Simulation summary

ωB97M-V//r2SCAN+rVV10 gives the reaction N-SiH2Cl* + H → N-SiH2* + HCl (ligand's removal by a hydrogen atom; following N-H* + SiH2Cl2 → N-SiH2Cl* + HCl; the grafted Si is bonded to one NH of the surface) on β-Si3N4(0001) substrate with reactive-site densities of 6.0 NH2/nm² and 6.0 NH/nm² (in-plane supercell area 1.50 nm²) (remark: not checked against measurements) a reactant adsorption energy (negative if bound) of 0.01 eV, an energy change on going from the separated reactants to the separated products of 0.51 eV, a product-complex energy relative to the separated reactants (products adsorbed, not yet desorbed) of 0.38 eV and a desorption energy E_des (gaseous product) of 0.12 eV.
HSE06-D3(BJ)//r2SCAN+rVV10 predicts that the etch step (*O)SiF3 + HF(g) → *OH + SiF4(g) (HF breaking the last Si-O back bond, with a neighbouring group of the surface as the proton's relay; once the site has reacted with 2 HF) on SiO2 (amorphous, free surface OH: 1.4 nm⁻²) (Si center with bond distances of 1.56, 1.57 and 1.58 Å to F and 1.59 Å to O before reaction, 1.59 Å bond cleaved, 1.45 nm² simulation cell) (remark: not checked against measurements; one patch of a glass that a learned potential made; one site of one small amorphous model; the surface is metastable, as it has a lower form) has an E_ads of the reactant (negative if bound) of -0.43 eV, a ΣE(isolated products) − ΣE(isolated reactants) of 0.11 eV, an adsorbed product complex energy with respect to the isolated reactants of -0.40 eV and a desorption energy E_des of the volatile product of 0.52 eV.
rev-vdW-DF2//r2SCAN+rVV10 gives the reaction N2H4 → NHNH2* + H* (dissociative adsorption) on bare Ge(100), with buckled dimers (p(2×2)) (1.28 nm² cell) (remark: not checked against measurements) a reactant adsorption energy (negative if bound) of -1.17 eV, an E(product) − E(separated reactants) of -0.69 eV and an energy change from the separated reactants to the product, at the best site located of -1.03 eV.